DFT results

At the rVV10 level, C30H12O4 (space group No. 2) (remark: doubtful) shows a direction-averaged hole mass mh (harmonic mean) of 2.155 m₀.

According to non-SCC DFTB+LJ (tight binding), MoS3 (space group Pnma) (+1.2% biaxial strain in the (001) plane) (remark: doubtful) has a direction-averaged hole mass mh (harmonic mean) of 2.635 m₀.

According to vdW-DF-C09, C8H18N2Se4 (space group C2/m) has a direction-averaged hole mass mh (harmonic mean) of 2.385 m₀.

According to TASK, K4Te3Se (space group Pm) has a direction-averaged hole mass mh (harmonic mean) of 0.719 m₀ and a median energy of optical transitions of 5.829 eV.

According to HLE17, a sheet of Cl2 Nb1 Se2 (+2% in-plane uniaxial strain perpendicular to the shortest lattice vector, other dimensions fixed) has a direction-averaged hole mass mh (harmonic mean) of 8.128 m₀.

At the PBEsol+D3(BJ) level, Cd1 Mg2 Te5 Zn2 (space group No. 119) shows a direction-averaged hole mass mh (harmonic mean) of 0.287 m₀.

According to LDA, C4H8N10O8 (space group P-1) (at 1 GPa) (remark: doubtful) has a direction-averaged hole mass mh (harmonic mean) of 5.311 m₀.

According to TASK, Au1 Br4 Cl2 Cs2 Cu1 (space group No. 139) (uniaxial strain ∥ [100]: -2%) (remark: doubtful) has a direction-averaged hole mass mh (harmonic mean) of 0.398 m₀.

At the HSE06 level, Al1 Au1 Ge1 Se4 (space group No. 82) (remark: doubtful) shows a direction-averaged hole mass mh (harmonic mean) of 1.267 m₀.

At the r2SCAN level, SrCaPd2O6 (space group Amm2) shows a direction-averaged hole mass mh (harmonic mean) of 2.224 m₀.

At the r2SCAN level, Cd3 Mg2 O6 Zn1 (space group No. 10) (uniaxial ε_[010] = -1.5%, ε⊥ = 0) (remark: doubtful) shows a direction-averaged hole mass mh (harmonic mean) of 0.790 m₀.

According to r2SCAN, Re1 S8 V1 W2 (space group No. 44) has a direction-averaged hole mass mh (harmonic mean) of 0.794 m₀.

At the r2SCAN level, Mg1 Pb1 S2 (space group No. 59) shows a direction-averaged hole mass mh (harmonic mean) of 0.459 m₀.

At the rev-vdW-DF2 level, Al1 B1 N1 P1 (space group No. 12) shows a direction-averaged hole mass mh (harmonic mean) of 0.703 m₀, a G_Hill of 56.48 GPa, an E_Hill of 145.9 GPa and a Hill-averaged Poisson ratio of 0.292.

At the AM05 level, Au1 Mg1 Rb1 Te2 (space group No. 67) (remark: doubtful) shows a direction-averaged hole mass mh (harmonic mean) of 0.615 m₀.

At the rVV10 level, C2H7N3Se2 (space group No. 2) (remark: doubtful) shows a direction-averaged hole mass mh (harmonic mean) of 3.053 m₀.

According to r2SCAN, Be1 Cd2 Se2 Te1 (space group No. 156) (lattice parameters set to BeZn2Se2Te values) has a direction-averaged hole mass mh (harmonic mean) of 0.303 m₀.

According to GLLB-SC, Hg2 Pb1 Se1 Te2 (space group No. 8) has a direction-averaged hole mass mh (harmonic mean) of 0.673 m₀.

At the SCAN+rVV10 level, TlPbSbBr6 (space group P312) shows a direction-averaged hole mass mh (harmonic mean) of 0.594 m₀.

According to r2SCAN, CaIn2SiO6 (space group Cc) (remark: doubtful) has a direction-averaged hole mass mh (harmonic mean) of 2.457 m₀.

At the r2SCAN level, cubic BaTiO3 (space group Pm-3m) (remark: doubtful) shows a direction-averaged hole mass mh (harmonic mean) of 1.188 m₀.

According to r2SCAN, Ag3 Hf1 S4 Tl1 (space group No. 215) has a direction-averaged hole mass mh (harmonic mean) of 0.803 m₀, a G_Hill of 4.55 GPa, an E_Hill of 13.10 GPa, an elastic stiffness c11 of 58.28 GPa and an elastic stiffness c12 of 25.62 GPa.

At the OFR2 level, As1 Hg1 P1 (space group No. 160) shows a direction-averaged hole mass mh (harmonic mean) of 0.272 m₀.

At the r2SCAN level, Ge1 Pd1 Ti1 (space group No. 216) shows a direction-averaged hole mass mh (harmonic mean) of 0.769 m₀ and a relative energy vs. the Pnma polymorph of 64.96 meV/atom.